DFT results

Crystal & Space group & System & Theory & Remark & Result \\
\hline
amorphous 2:1:1 indium-gallium-zinc oxide & - & O atom (bonded to 3 In and 1 Ga; 3.67 Å from the defect) at interstitial H (charge -1; as H on metal; nearest metals In at 1.8 Å, In at 1.9 Å, Ga at 2.8 Å, In at 3.4 Å and Ga at 3.5 Å) & r2SCAN & not checked against measurements; a learned potential made the glass; usually not the lowest form at this charge; without the cell's charged background, about 0.2 eV higher per unit of positive charge; with the core hole its sign may differ & O 1s XPS binding energy shift (initial-state approximation) referenced to the mean of all O sites in the defect-free film 0.22 eV; initial-state O 1s core-level shift (CLS) from the same atom's binding energy in the pristine structure 0.02 eV \\
one HCl molecule on freestanding O-doped porous graphene (pore of one missing six-atom ring, 6 substitutional O atoms at the rim) & - & - & rev-vdW-DF2 on r2SCAN+rVV10 geometries & r2SCAN+rVV10 missed its lab check on the few such cases measured & energy of physisorption (negative if energetically favourable) -0.269 eV \\
Si$_2$H$_6$* → 2 SiH$_3$* on O-precovered Ru(0001) (5.9 O/nm²) & - & cell cross-section 1.02 nm^2 & harmonic transition-state theory on RPBE//rev-vdW-DF2 & an adsorbate has partly split; it may split as it lands & log10 of the forward rate constant in s⁻¹ at 200 °C 7.4; log10 of the forward rate constant in s⁻¹ at 300 °C 8.4; log10 of the forward rate constant in s⁻¹ at 400 °C 9.1 \\
InGaZnO4 & P2/m & Re on Ga's site, with its cations ordered, net spin 0 μB at charge +4 and 1 μB at charge +3 & HSE06 & - & (+4/+3) level relative to the valence band maximum 0.55 eV; (+4/+3) level's depth below the conduction band minimum 2.46 eV \\
SiO$_2$ on biaxially strained Si$_{0.75}$Ge$_{0.25}$(001) (in-plane lattice constant of Si) & - & Si dangling bond (backed by two Si and one Ge, a model of the Pb1 centre) near the interface, 1.0 Å into the Si0.75Ge0.25 from interface 1, total charge +1, reaction: Si-H + H in a bond of the channel → bare Si + H2 & HSE06 & one path at one site in one model; the H2 is bound to the site; this method missed its lab check & E$_{saddle}$ w.r.t. isolated dangling bond (q = 0) + H$_2$(g) + hole at the Si$_{0.75}$Ge$_{0.25}$ VB edge 0.80 eV; ΔE of the final state (reference: dangling bond alone at q = 0, free H$_2$, one hole at the Si$_{0.75}$Ge$_{0.25}$ VBM) 0.31 eV \\
amorphous 2:2:1 indium-gallium-zinc oxide & - & 28 In atoms, quenched sample no. 5, free of defects & LAK on r2SCAN geometries & such values missed their lab check, which had only other elements; a learned potential made the glass & absolute indium-115 quadrupolar coupling C_Q averaged over all indium atoms 189 MHz; average absolute nuclear quadrupole coupling constant (C_Q) of ¹¹⁵In for the 16 sites with 5-fold oxygen coordination 208 MHz; average absolute nuclear quadrupole coupling constant (C_Q) of ¹¹⁵In for the 12 sites with 6-fold oxygen coordination 162 MHz \\
one added water molecule (whole or as two hydroxyls) in amorphous In-Ga-Zn oxide (In:Ga:Zn = 2:3:1) & - & at a site beside a void where it rests at charge 0 as a whole molecule, with O bonded to In at 2.26 Å & HSE06 & a learned potential made the glass; not checked against measurements, and a related check on crystals missed; one site in one model & energy change on splitting the molecule into two hydroxyl groups 0.07 eV \\
SiI* → I* + Si* on Ni/Si-terminated NiSi(111) & - & - & rev-vdW-DF2 & not checked against measurements & ΔE$_{rxn}$ (species adsorbed separately) -0.36 eV \\
the gas-phase reaction Al(NHtBu)3 → Al(NH2)(NHtBu)2 + Me2C=CH2 & - & - & transition-state theory on CCSD(T)//PBE0-D3(BJ) & not checked against measurements & log10 k$_{uni}$ (s⁻¹) in the high-pressure limit at 200 °C -17.6; log10 k$_{uni}$ (s⁻¹) in the high-pressure limit at 300 °C -12.2; log10 k$_{uni}$ (s⁻¹) in the high-pressure limit at 400 °C -8.3 \\
orthorhombic ZrSi$_2$ & Cmcm, #63 & - & RPBE & not checked against measurements & Schottky defect formation energy per formula unit, non-interacting defects 3.05 eV; formation energy of a well-separated antisite pair 5.38 eV; formation energy of an Zr Frenkel pair (isolated vacancy and interstitial) 6.82 eV; formation energy of an Si Frenkel pair (isolated vacancy and interstitial) 3.84 eV \\
amorphous In-Ga-Zn oxide (In:Ga:Zn = 4:1:1) & - & O atom (bonded to 3 In and 1 Zn at 1.94 to 2.27 Å), defect-free, quenched sample 4 & r2SCAN & such values missed their lab check; a learned potential made the glass & ¹⁷O C_Q 2.26 MHz; EFG tensor asymmetry 0.84 \\
ring-opening step cyclo[C(C)CHCHCHCHCH]* -> CHCHCHCHCHCC* on the Mo(110) surface & - & - & r2SCAN+rVV10//rev-vdW-DF2 & not checked against measurements & ΔE$_{rxn}$ (species adsorbed separately) -0.42 eV \\